Simulation summary

Within hybrid DFT (HSE06), titanium substituting for gallium (TiGa) in zincblende gallium arsenide [F4̄3m] (charge 0, spin 1/2, about D2d symmetry, nucleus: Ti with 4 As at 2.51 to 2.52 Å, part of the defect and with the most spin) (remark: transition-metal guests' couplings missed their lab check; the orbital term is left out, and may be large) is found to have an axial component of the ⁴⁷Ti hyperfine tensor, (A∥ − a_iso)/2 of 14.3 MHz.
Within hybrid DFT (HSE06), a sulfur–titanium defect pair (SC–TiSi) in 4H-silicon carbide [P6₃mc] (4H polytype, charge 0, spin 1, on the quasi-cubic site of C and the quasi-cubic site of Si, about C3v symmetry, nucleus: Ti with 4 C at 2.05 to 2.50 Å and 1 S at 2.31 Å, part of the defect and with the most spin) (remark: transition-metal guests' couplings missed their lab check; the orbital term is left out, and may be large) is found to have an axial component of the ⁴⁷Ti hyperfine tensor, (A∥ − a_iso)/2 of -4.66 MHz.
Within r2SCAN on HSE06 geometries, palladium substituting for titanium (PdTi) in tetragonal STO (charge -2, spin 1, about Ci symmetry, nucleus: Ti with 6 O at 1.80 to 2.02 Å, 3.89 Å from the atom with the most spin, mean of 2 alike) (remark: hardly checked against measurements for such a metal; some of the distortion may be the host's own; the orbital term is left out, and may be large; in a test radical the isotropic part was over 25% off the all-electron value) is found to have an axial component of the ⁴⁷Ti hyperfine tensor, (A∥ − a_iso)/2 of -0.69 MHz.
Within DD-PBE0 on HSE06 geometries, a scandium–titanium defect pair (ScAl–TiAl) in wurtzite aluminum nitride [P6₃mc] (charge -1, spin 1, about Cs symmetry, nucleus: Ti with 4 N at 2.03 to 2.22 Å, part of the defect and with the most spin) (remark: transition-metal guests' couplings missed their lab check; the orbital term is left out, and may be large) is found to have an axial component of the ⁴⁷Ti hyperfine tensor, (A∥ − a_iso)/2 of -4.84 MHz.
F on O's site next to Ti on Zr's site in monoclinic ZrO2 [P21/c] (charge 0, spin 1/2, on the O site with 3 Zr at a mean 2.09 Å, about C1 symmetry, nucleus: Ti with 6 O at 2.03 to 2.27 Å and 1 F at 2.14 Å, part of the defect and with the most spin) was studied in hybrid DFT (HSE06) (remark: transition-metal guests' couplings missed their lab check; the orbital term is left out, and may be large), where its axial component of the ⁴⁷Ti hyperfine tensor, (A∥ − a_iso)/2 equals 17.7 MHz.